DFT results

[RPBE on rescaled PBEsol geometries] Co (P6_3/mmc), step running along [1-210] that results from misorientation towards (10-10) on the (10-11) surface, unreconstructed, terrace ending in a close pair of planes, one layer high, from the vicinal (20-21) surface with terraces 8.0 Å wide, lowest-energy edge termination in PBEsol, whose least coordinated atom is Co with 8 neighbours (remark: the same calculation in r2SCAN+rVV10 missed its lab check; depends on the convention for the terraces' area, here their perpendicular projection): step energy per repeat unit along the edge = 65 meV, step formation energy β per unit length = 26.0 meV/Å
[r²SCAN+rVV10 on rescaled PBEsol geometries] TiN (Fm-3m), open-type step running in the [11-2] direction on the (111) facet with nitrogen termination, unreconstructed, one layer high, from the vicinal (7 11 9) surface with terraces 13.4 Å wide, second lowest-energy edge termination in PBEsol at midway chemical potentials, whose least coordinated atom is N with 2 neighbours, stoichiometric (remark: this method missed its lab check; a single point with large forces left, so relaxing it would change the energy; may include a rearrangement that the flat terrace's cell can't make; the unreconstructed terrace may be unstable against steps): step energy per repeat unit along the edge = 1085 meV, step formation energy β per unit length = 209.2 meV/Å